Computed values

When RuPd₂NiGe₂ (space group P4̄m2, no. 115) is calculated with PBEsol, the mean density of states in a window of roughly ±0.4 eV centred on E_F is 0.719 states/eV per atom.
We ran PBEsol on a Ga dopant on an Au site (site 1 of 3) in Au₃CuSn₄ (space group P2/m, no. 10) (Ga doping level: 16.7%) (remark: doubtful: the k-mesh, or the interpolation on it, may be too coarse) and found that its mean density of states in a window of roughly ±0.4 eV centred on E_F is 0.379 states/eV per atom.
We ran r2SCAN+SOC on ordered Ta₀.₇₅Nb₀.₂₅C (space group Cmmm, no. 65) and found that its mean density of states in a window of roughly ±0.4 eV centred on E_F is 0.307 states/eV per atom.
We ran PBE on Mn substituting for Nb in NbW2CrP2 (space group P4mm) (1 in 4) and found that its mean density of states in a window of roughly ±0.4 eV centred on E_F is 0.592 states/eV per atom, its DOS spin polarization near E_F is 0.94 % and its largest atomic spin magnetic moment is 1.168 μ_B.